Computed values

gas-phase reaction MoO2(NMe2)2 → MoO2H(NMe2) + MeN=CH2; CCSD(T)//PBE0-D3(BJ) (remark: not checked against measurements); enthalpy of activation at 298 K (one step): 192.5 kJ mol⁻¹
the gas-phase reaction AlMe3 + NH3 → AlMe2(NH2) + CH4; ωB97M-V//PBE0-D3(BJ) (remark: not checked against measurements; the barrier from the reactants' complex may be much higher); enthalpy of activation at 298 K (one step, relative to separated reactants): 17.7 kJ mol⁻¹; ΔG‡ (298 K, 1 bar), one step, relative to separated reactants: 64 kJ mol⁻¹; ΔG‡ (500 K, 1 bar), one step, relative to separated reactants: 94 kJ mol⁻¹; ΔG‡ (700 K, 1 bar), one step, relative to separated reactants: 123 kJ mol⁻¹
the gas-phase reaction Hf(MeCp)2(CH3)2 + SiH3OH → Hf(OSiH3)(MeCp)2(CH3) + CH4, second reactant: a molecular model of a lone silanol, in its smallest model; surface modeled: silica; r²SCAN-D4//ωB97X-D3(BJ) (remark: not checked against measurements); enthalpy of activation at 298 K (singlet pathway, from separated reactants): 4.7 kJ mol⁻¹
gas-phase reaction Al(CH3CH(CH3)O)(CH3)2 + Si(OH)(NH2)3 → Al(CH3CH(CH3)O)(OSi(NH2)3)(CH3) + CH4, second reactant: a molecular model of a silanol on nitride; surface modeled: silicon nitride; PBE0-D3(BJ)//ωB97X-D3(BJ) (remark: not checked against measurements); enthalpy of activation at 298 K (singlet pathway, from separated reactants): -41.2 kJ mol⁻¹
gas-phase reaction MoO2Br2 + SiH3NHSiH3 → MoO2(N(SiH3)2)Br + HBr, second reactant: a molecular model of an imide bridge; surface modeled: silicon nitride; PBE0-D3(BJ)//ωB97X-D3(BJ) (remark: not checked against measurements); enthalpy of activation at 298 K (singlet pathway, from separated reactants): 54.8 kJ mol⁻¹
gas-phase reaction SiMe(NMe2)3 + HF → SiMeF(NMe2)2 + HNMe2; ωB97M(2)//PBE0-D3(BJ) (remark: not checked against measurements; the barrier from the reactants' complex may be much higher); enthalpy of activation at 298 K (one step, relative to separated reactants): 18.4 kJ mol⁻¹
the gas-phase reaction AlMe2(OiPr) → AlMe2(OH) + propene; CCSD(T)//PBE0-D3(BJ) (remark: not checked against measurements); enthalpy of activation at 298 K (one step): 267.5 kJ mol⁻¹
the gas-phase reaction Si(tBu)(NMe2)3 → SiH(NMe2)3 + Me2C=CH2; ωB97M(2)//PBE0-D3(BJ) (remark: not checked against measurements); enthalpy of activation at 298 K (one step): 361.6 kJ mol⁻¹
the gas-phase reaction Si(NCO)4 + HF → SiF(NCO)3 + HNCO; PBE0-D3(BJ) (remark: not checked against measurements; the barrier from the reactants' complex may be much higher); enthalpy of activation at 298 K (one step, relative to separated reactants): 91.5 kJ mol⁻¹; ΔS$_{act}$ at 298 K, 1 bar (one step, reactants at infinite separation): -154 J/(mol K)
gas-phase reaction AlH2Br → AlH + HBr; ωB97M(2)//PBE0-D3(BJ) (remark: not checked against measurements); enthalpy of activation at 298 K (one step): 289.1 kJ mol⁻¹
gas-phase reaction Hf(N(CH3)2)3Cp + SiH3NHSiH3 → Hf(N(SiH3)2)(N(CH3)2)3 + CpH, second reactant: a molecular model of an imide bridge; surface modeled: silicon nitride; PBE0-D3(BJ)//ωB97X-D3(BJ) (remark: not checked against measurements); enthalpy of activation at 298 K (singlet pathway, from separated reactants): 84.0 kJ mol⁻¹
gas-phase reaction GaMe2(OiPr) + H2O → GaMe(OH)(OiPr) + CH4; ωB97M-V//PBE0-D3(BJ) (remark: not checked against measurements; the barrier from the reactants' complex may be much higher); enthalpy of activation at 298 K (one step, relative to separated reactants): 63.6 kJ mol⁻¹; ΔG‡ (298 K, 1 bar), one step, relative to separated reactants: 110 kJ mol⁻¹; ΔG‡ (500 K, 1 bar), one step, relative to separated reactants: 143 kJ mol⁻¹; ΔG‡ (700 K, 1 bar), one step, relative to separated reactants: 174 kJ mol⁻¹